Ge(111) terminated with 1 ML H (one per top Ge atom) and loaded with 3.2 HCl/nm², 1.25 nm² cell | r2SCAN+rVV10 (remark: a rebuilt layer, which a real surface needn't reach; from a provisional projection) | mean ICOHP per Cl-Ge bond, added Cl with 1 Ge neighbors -5.87 eV | avg. Cl-Ge bond order from ICOBI, added Cl on 1 Ge 0.84